DFT results

TlNiRu2O8 (C2/m) / r2SCAN+U / electric field gradient Vzz at Tl -12.8 ×10²¹ V/m² / quadrupole asymmetry parameter for thallium 0.05 / electric field gradient Vzz at Ni -2.82 ×10²¹ V/m² / quadrupole asymmetry parameter for nickel 0.17 / Ni quadrupolar coupling magnitude 11.0 MHz / highest NQR transition frequency for Ni 5.54 MHz
Li2B2S5 (Cmcm, #63) / r2SCAN / electric field gradient Vzz at Li 0.128 ×10²¹ V/m² / quadrupole asymmetry parameter for lithium 0.51 / Li quadrupolar coupling magnitude 0.124 MHz / highest NQR transition frequency for Li 0.065 MHz / electric field gradient Vzz at B 2.35 ×10²¹ V/m² / quadrupole asymmetry parameter for boron 0.22
PbTi4(PO4)6 (R-3) / r2SCAN / electric field gradient Vzz at Pb -25.1 ×10²¹ V/m² / quadrupole asymmetry parameter for lead 0.00 / electric field gradient Vzz at P 0.96 ×10²¹ V/m² / quadrupole asymmetry parameter for phosphorus 0.33
Sc2Cr2O7 (C2/m, #12) / r2SCAN+U / electric field gradient Vzz at Sc -2.35 ×10²¹ V/m² / quadrupole asymmetry parameter for scandium 0.77 / Sc quadrupolar coupling magnitude 12.5 MHz / highest NQR transition frequency for Sc 2.51 MHz / electric field gradient Vzz at Cr -6.30 ×10²¹ V/m² / quadrupole asymmetry parameter for chromium 0.06
Gd3FeAlS7 (P6_3, #173) / r2SCAN / electric field gradient Vzz at Al -0.21 ×10²¹ V/m² / quadrupole asymmetry parameter for aluminum 0.54 / Al quadrupolar coupling magnitude 0.761 MHz / highest NQR transition frequency for Al 0.217 MHz
Sc5MgIn4 (Pmmm) / r2SCAN / electric field gradient Vzz at Mg 0.83 ×10²¹ V/m² / quadrupole asymmetry parameter for magnesium 0.01 / Mg quadrupolar coupling magnitude 4.00 MHz / highest NQR transition frequency for Mg 1.20 MHz
Hf4GaSi (P4/mcc, #124) / r2SCAN / electric field gradient Vzz at Hf -7.76 ×10²¹ V/m² / quadrupole asymmetry parameter for hafnium 0.87 / Hf quadrupolar coupling magnitude 632 MHz / highest NQR transition frequency for Hf 124 MHz / electric field gradient Vzz at Ga 7.10 ×10²¹ V/m² / quadrupole asymmetry parameter for gallium 0.00
Pd7CuSb2 (I4/mmm, #139) / r2SCAN / electric field gradient Vzz at Cu 0.46 ×10²¹ V/m² / quadrupole asymmetry parameter for copper 0.00 / Cu quadrupolar coupling magnitude 2.43 MHz / highest NQR transition frequency for Cu 1.22 MHz / electric field gradient Vzz at Sb -8.54 ×10²¹ V/m² / quadrupole asymmetry parameter for antimony 0.00
Ca2AgGa3 (Fmmm, #69) / r2SCAN / electric field gradient Vzz at Ag 14.5 ×10²¹ V/m² / quadrupole asymmetry parameter for silver 0.05
scheelite-type HfSiO4 (I4_1/a, #88) / r2SCAN / electric field gradient Vzz at O 6.42 ×10²¹ V/m² / quadrupole asymmetry parameter for oxygen 0.94 / O quadrupolar coupling magnitude 3.97 MHz / highest NQR transition frequency for O 1.06 MHz
CaAgSi2 (Cmcm) / r2SCAN / electric field gradient Vzz at Ca -0.23 ×10²¹ V/m² / quadrupole asymmetry parameter for calcium 0.69 / Ca quadrupolar coupling magnitude 0.230 MHz / highest NQR transition frequency for Ca 0.047 MHz / electric field gradient Vzz at Ag -2.81 ×10²¹ V/m² / quadrupole asymmetry parameter for silver 0.75
NbSi (P2_13, #198) / r2SCAN / electric field gradient Vzz at Nb 0.82 ×10²¹ V/m² / quadrupole asymmetry parameter for niobium 0.00 / Nb quadrupolar coupling magnitude 6.31 MHz / highest NQR transition frequency for Nb 1.05 MHz / electric field gradient Vzz at Si -3.19 ×10²¹ V/m² / quadrupole asymmetry parameter for silicon 0.00
Sc4Mg3Ru (P4/mmm) / r2SCAN / electric field gradient Vzz at Ru 3.63 ×10²¹ V/m² / quadrupole asymmetry parameter for ruthenium 0.00 / Ru quadrupolar coupling magnitude 40.3 MHz / highest NQR transition frequency for Ru 12.1 MHz
Li2Cr2O7·2H2O (C2/c) / r2SCAN / electric field gradient Vzz at Cr 3.78 ×10²¹ V/m² / quadrupole asymmetry parameter for chromium 0.39 / Cr quadrupolar coupling magnitude 13.7 MHz / highest NQR transition frequency for Cr 7.02 MHz
ScRu3Sn2 (P-3m1, #164) / r2SCAN / electric field gradient Vzz at Sc 0.08 ×10²¹ V/m² / quadrupole asymmetry parameter for scandium 0.00 / Sc quadrupolar coupling magnitude 0.420 MHz / highest NQR transition frequency for Sc 0.090 MHz
LiBaZr2F11 (I4/m, #87) / r2SCAN / electric field gradient Vzz at Li 0.086 ×10²¹ V/m² / quadrupole asymmetry parameter for lithium 0.00 / Li quadrupolar coupling magnitude 0.083 MHz / highest NQR transition frequency for Li 0.042 MHz / electric field gradient Vzz at Ba -3.02 ×10²¹ V/m² / quadrupole asymmetry parameter for barium 0.00